| Formula | Symmetry | Functional | Remark | Mean electron effective mass [electron masses] |
|---|---|---|---|---|
| Li2PbGeSeS3 | Cm | r2SCAN | - | 0.40 |
| monoclinic YAlCl6 | C2 | r²SCAN+D3(BJ) | - | 1.28 |
| Sc3Tl2InSe6 | C2/m | HISS | - | 0.69 |
| triclinic SnPbCl4 | P-1 | PBEsol | - | 0.61 |
| hexagonal RbBeSb | P-6m2 | AM05 | - | 0.46 |
| monoclinic Ba3SrZn2As2Sb2 | Pm | r2SCAN | doubtful | 0.27 |
| tetragonal Cs2KOI | P4/mmm | sX-LDA | - | 0.40 |
| rhombohedral CsBiTe2 | R3m | PBEsol | - | 0.14 |
| trigonal Rb2HfCl6 | P-3m1 | r2SCAN | doubtful | 1.94 |
| rhombohedral KNa2YCl6 | R3 | LDA | doubtful | 4.16 |
| tetragonal Rb2Mg2SbBi | P4mm | HSE06 | - | 0.12 |
| tetragonal SrAgPO4 | I-4 | r2SCAN | - | 0.56 |
| monoclinic Sr2SiO4 | P21/m | AM05 | - | 0.44 |
| tetragonal Au6TaNbS8 | P-4m2 | r²SCAN-L | - | 0.25 |
| AlAg2InO4 | P-3m1 | r2SCAN | - | 0.38 |
| Rb4H2O2BrCl | Pm | EV93 | - | 0.45 |
| tetragonal Na2AlGaTe4 | I-42m | r²SCAN-L | - | 0.29 |
| orthorhombic NaCa2TaO5 | Immm | HSE06 | - | 1.56 |
| Na4Be4As3P | Imm2 | PBEsol | doubtful | 0.55 |
| tetragonal YSc2InN4 | I4/mmm | LDA | - | 0.31 |
| trigonal Sn3SSe5 | P3m1 | optB88-vdW | - | 0.30 |
| Cu2TeI2Br4 | P-1 | vdW-DF2 | - | 0.49 |
| trigonal ZrP2O6F2 | P-3m1 | HSE06+D3(BJ) | - | 1.06 |
| hexagonal NaGaSi | P63/mmc | r2SCAN | - | 0.41 |
| BaSrAlGa3O8 | P3 | r²SCAN+D4 | - | 0.38 |
| Ag3VS2Se2 | Cmm2 | HSE06 | doubtful | 2.15 |
| Mg2CdSnS4 | R3m | HSE06 | - | 0.30 |
| triclinic Nb2O2I3Br | P1 | r²SCAN+D3(BJ) | - | 0.93 |
| LiKSO4 | I-4 | r2SCAN | - | 0.62 |
| orthorhombic BaCdMgTe3 | Cmcm | PBEsol | - | 0.21 |
| orthorhombic InGa3Al2N6 | Pmm2 | TASK | - | 0.24 |
| AuAlSe2 | Pccm | rVV10 | - | 0.32 |